Computed values

Cu₂Mn₂AsSb (P2₁/m), -3% uniaxial deformation along [100]; DFT (PBE); longest distance from Sb to its first shell of neighbours: 2.978 Å; mean transverse strain: 1.445 %
Bi2Sb2S3Te3 (Cm), -2% biaxial strain in the (010) plane; PBE+D3(BJ); longest distance from Sb to its first shell of neighbours: 2.737 Å; strain normal to the (010) plane: 1.291 %
In2AlAs2Sb (Imm2), -1% uniaxial strain along [001]; DFT (PBEsol); longest distance from Sb to its first shell of neighbours: 2.772 Å; mean transverse strain: 0.339 %
InGa₂As₂Sb (Imm2), under biaxial strain of +1% in the (001) plane; DFT (PBEsol); longest distance from Sb to its first shell of neighbours: 2.767 Å; strain normal to the (001) plane: -0.977 %
Bi₂SbGaTe₆ (Cm), under biaxial strain of -1.5% in the (100) plane; rev-vdW-DF2; longest distance from Sb to its first shell of neighbours: 3.314 Å; strain normal to the (100) plane: 1.821 %
Al₄PAs₂Sb (Pmm2), +0.8% uniaxial deformation along [100]; DFT (PBEsol); longest distance from Sb to its first shell of neighbours: 2.643 Å; mean transverse strain: -0.210 %
NbSb₂ (C2/m), under biaxial strain of -1.6% in the (010) plane; DFT (r2SCAN); longest distance from Sb to its first shell of neighbours: 3.032 Å; strain normal to the (010) plane: 1.276 %
ordered In₀.₇₅Al₀.₂₅Sb (Cm), under biaxial strain of +1% in the (010) plane; DFT (r2SCAN); longest distance from Sb to its first shell of neighbours: 2.878 Å; strain normal to the (010) plane: -0.626 %
In₄B₄As₃Sb₅ (Pmm2), +1.5% uniaxial deformation along [100]; DFT (r2SCAN); longest distance from Sb to its first shell of neighbours: 2.372 Å; mean transverse strain: -0.424 %
CsH₂SbO₄ (P2₁), under biaxial strain of -1.5% in the (001) plane; DFT (PBE); longest distance from Sb to its first shell of neighbours: 1.942 Å; strain normal to the (001) plane: 1.585 %
SrZrZn4Sb4 (P2/m); DFT (PBEsol); longest distance from Sb to its first shell of neighbours: 3.161 Å
Ga5As3Sb2 (Cm), -3.6% biaxial strain in the (001) plane; DFT (PBEsol); longest distance from Sb to its first shell of neighbours: 2.620 Å; strain normal to the (001) plane: 2.769 %
GeBiSbTe₄ (C2/m), under biaxial strain of -2.4% in the (001) plane; DFT (PBEsol); longest distance from Sb to its first shell of neighbours: 3.205 Å; strain normal to the (001) plane: 3.395 %
InGaPSb (Pmm2), +1.6% biaxial strain in the (010) plane; DFT (PBEsol); longest distance from Sb to its first shell of neighbours: 2.785 Å; strain normal to the (010) plane: -0.932 %
Au3In5Sn3Sb (Amm2), +0.75% biaxial strain in the (001) plane; DFT (PBEsol); longest distance from Sb to its first shell of neighbours: 3.150 Å; strain normal to the (001) plane: -0.945 %
In4GaAs2Sb3 (Cm), +0.75% biaxial strain in the (100) plane; DFT (PBEsol); longest distance from Sb to its first shell of neighbours: 2.839 Å; strain normal to the (100) plane: -0.561 %